Simulation summary

[r²SCAN ΔSCF on r²SCAN+rVV10 geometries] adsorbate-free Ru(0001), surface Ru atom (bonded to 9 Ru, and to Al of the adsorbate; level with the adsorbate-free surface's top heavy atom) beside the adsorbed product of the step AlMe3 → AlMe2* + Me*, θ = 0.99 nm⁻² (remark: its lab check passed, but had no case like this; the product may have lower forms): core-level Ru 3d5/2 binding energy (from the Fermi level, calibrated to one measured line) = 279.54 eV, core-level Ru 3d5/2 binding-energy shift (relative to the substrate's own line) = -0.46 eV, initial-state part of the Ru 3d5/2 shift (relative to the substrate's own line) = -0.43 eV, final-state (screening) part of the Ru 3d5/2 shift (relative to the substrate's own line) = -0.03 eV